the gas-phase dissociative ionization e⁻ + RhS → Rh⁺ + S + 2 e⁻ by ωB97M-V//ωB97X-D3(BJ) (remark: not checked against measurements; an atom's spin-orbit lowering may be too small) => thermochemical threshold Eth(0 K) 10.67 eV
the gas-phase dissociative ionization e⁻ + Zn(OAc) → Zn⁺ + OAc + 2 e⁻ by ωB97M-V//ωB97X-D3(BJ) (remark: not checked against measurements) => thermochemical threshold Eth(0 K) 11.52 eV
gas-phase ion-pair formation e⁻ + MoCpCl2 → MoCl2⁻ + Cp⁺ + e⁻ by ωB97M-V//ωB97X-D3(BJ) (remark: not checked against measurements) => thermochemical threshold Eth(0 K) 9.76 eV
reaction W(NH2)2(g) + e⁻ → W(NH2)(g) + NH2⁺(g) + 2e⁻ by ωB97M-V//ωB97X-D3(BJ) (remark: not checked against measurements; a ground state's spin is unsure) => thermochemical threshold Eth(0 K) 14.95 eV
In(SH)⁺ + SH + 2e⁻ channel in electron ionization of gas-phase In(SH)2 by r2SCAN-D4//ωB97X-D3(BJ) (remark: not checked against measurements) => thermochemical threshold Eth(0 K) 10.00 eV
gas-phase dissociative ionization e⁻ + CrO2HEt → Cr(O)HEt + O⁺ + 2 e⁻ by B2GP-PLYP-D3(BJ)//ωB97X-D3(BJ) (remark: not checked against measurements; the double hybrid and the other functionals disagree; spin-contaminated) => thermochemical threshold Eth(0 K) 20.39 eV
the gas-phase ion-pair formation e⁻ + ZrCl(NH2)2 → Zr(NH2)2⁺ + Cl⁻ + e⁻ by CCSD(T)//ωB97X-D3(BJ) (remark: not checked against measurements) => thermochemical threshold Eth(0 K) 7.99 eV
electron-induced dipolar dissociation of gaseous POF into F⁻ and PO⁺ by r2SCAN-D4//ωB97X-D3(BJ) (remark: not checked against measurements) => thermochemical threshold Eth(0 K) 10.90 eV
gas-phase dissociative electron attachment e⁻ + SiF(NMe2) → SiF + NMe2⁻ by B2GP-PLYP-D3(BJ)//ωB97X-D3(BJ) (remark: not checked against measurements) => thermochemical threshold Eth(0 K) 3.71 eV
appearance of F⁺ from gaseous RhF2(OH) under electron impact (co-products: RhF(OH) + 2 e⁻) by PBE0-D3(BJ)//ωB97X-D3(BJ) (remark: not checked against measurements) => thermochemical threshold Eth(0 K) 20.39 eV
gas-phase dissociative electron attachment e⁻ + CoCp(OH2) → Co(OH2) + Cp⁻ by PBE0-D3(BJ)//ωB97X-D3(BJ) (remark: not checked against measurements) => thermochemical threshold Eth(0 K) 1.44 eV
the gas-phase dissociative electron attachment e⁻ + CF3OCH3 → CF3⁻ + OCH3, parent molecule: methyl trifluoromethyl ether by CCSD(T)//ωB97X-D3(BJ) (remark: not checked against measurements) => thermochemical threshold Eth(0 K) 2.74 eV
the gas-phase dissociative ionization e⁻ + PtHMe3 → PtMe3 + H⁺ + 2 e⁻ by B2GP-PLYP-D3(BJ)//ωB97X-D3(BJ) (remark: not checked against measurements) => thermochemical threshold Eth(0 K) 15.89 eV
dissociative attachment process e + NiHCl → Cl⁻ + NiH in the gas phase by r2SCAN-D4//ωB97X-D3(BJ) (remark: not checked against measurements) => thermochemical threshold Eth(0 K) 0.13 eV
the gas-phase dissociative ionization e⁻ + GaMe3(PMe3) → GaMe2(PMe3)⁺ + CH3 + 2 e⁻ by r2SCAN-D4//ωB97X-D3(BJ) (remark: not checked against measurements) => thermochemical threshold Eth(0 K) 7.68 eV
the gas-phase dissociative ionization e⁻ + TaCl5(NHMe2) → TaCl5⁺ + HNMe2 + 2 e⁻ by ωB97M-V//ωB97X-D3(BJ) (remark: not checked against measurements) => thermochemical threshold Eth(0 K) 11.66 eV